| formula | space group | theory | result |
|---|---|---|---|
| Ni3Zr4As8 | P-4m2 | r2SCAN | electrons per atom (filled shells, Zr 4d) 3.1; band centre from the Fermi level (filled shells, Zr 4d) -3.06 eV; electrons per atom (filled shells, Ni 3d) 8.9; band centre from the Fermi level (filled shells, Ni 3d) -2.17 eV; electrons per atom (filled shells, As 4s) 1.6; band centre from the Fermi level (filled shells, As 4s) -11.73 eV |
| AlPtTi2 | F-43m | r2SCAN | electrons per atom (filled shells, Ti 3d) 3.0; band centre from the Fermi level (filled shells, Ti 3d) -1.92 eV; electrons per atom (filled shells, Pt 5d) 8.9; band centre from the Fermi level (filled shells, Pt 5d) -4.46 eV; electrons per atom (filled shells, Al 3p) 2.6; band centre from the Fermi level (filled shells, Al 3p) -3.40 eV |
| Pd9HfMg2 | P4/mmm | r2SCAN | electrons per atom (filled shells, Hf 5d) 2.7; band centre from the Fermi level (filled shells, Hf 5d) -3.14 eV; electrons per atom (filled shells, Pd 4d) 9.4; band centre from the Fermi level (filled shells, Pd 4d) -2.66 eV |
| Ag3La6N2 | I4/mmm | r2SCAN | electrons per atom (filled shells, N 2p) 3.8; band centre from the Fermi level (filled shells, N 2p) -3.16 eV |
| AgZn2 | Cm | r2SCAN | electrons per atom (filled shells, Ag 4d) 9.9; band centre from the Fermi level (filled shells, Ag 4d) -5.40 eV; electrons per atom (filled shells, Zn 3d) 10; band centre from the Fermi level (filled shells, Zn 3d) -7.79 eV |
| In3CoNa3O8 | R-3m | r2SCAN+U | electrons per atom (filled shells, O 2p) 5.0; band centre from the valence band top (filled shells, O 2p) -1.95 eV |
| CsRbSbF5 | Cmcm | r2SCAN | electrons per atom (filled shells, Sb 5p) 1.3; band centre from the valence band top (filled shells, Sb 5p) -3.54 eV; electrons per atom (filled shells, F 2p) 5.7; band centre from the valence band top (filled shells, F 2p) -3.14 eV |
| ordered Ag3In0.2Ga0.8 | P4/mmm | r2SCAN | electrons per atom (filled shells, Ga 4s) 1.5; band centre from the Fermi level (filled shells, Ga 4s) -6.36 eV; electrons per atom (filled shells, Ga 4p) 2.5; band centre from the Fermi level (filled shells, Ga 4p) -3.35 eV |
| In2Zn15Sr2 | R-3m | r2SCAN | electrons per atom (filled shells, Zn 3d) 10; band centre from the Fermi level (filled shells, Zn 3d) -7.71 eV; electrons per atom (filled shells, In 5s) 1.5; band centre from the Fermi level (filled shells, In 5s) -6.11 eV; electrons per atom (filled shells, In 5p) 3.3; band centre from the Fermi level (filled shells, In 5p) -3.66 eV |
| Rb3KCu2Sb2 | Pm | r2SCAN+rVV10 | electrons per atom (filled shells, Rb 4p) 6.0; band centre from the valence band top (filled shells, Rb 4p) -12.14 eV; electrons per atom (filled shells, K 3p) 6.0; band centre from the valence band top (filled shells, K 3p) -14.91 eV; electrons per atom (filled shells, Cu 3d) 9.8; band centre from the valence band top (filled shells, Cu 3d) -1.84 eV |
| ScCoSb | P-62m | r2SCAN | electrons per atom (filled shells, Sc 3d) 2.0; band centre from the Fermi level (filled shells, Sc 3d) -2.32 eV; electrons per atom (filled shells, Co 3d) 8.0; band centre from the Fermi level (filled shells, Co 3d) -1.83 eV; electrons per atom (filled shells, Sb 5s) 1.5; band centre from the Fermi level (filled shells, Sb 5s) -10.57 eV |
| RhLa4Ge | P2_1/m | r2SCAN | electrons per atom (filled shells, Ge 4s) 1.4; band centre from the Fermi level (filled shells, Ge 4s) -7.92 eV; electrons per atom (filled shells, Ge 4p) 3.0; band centre from the Fermi level (filled shells, Ge 4p) -1.75 eV |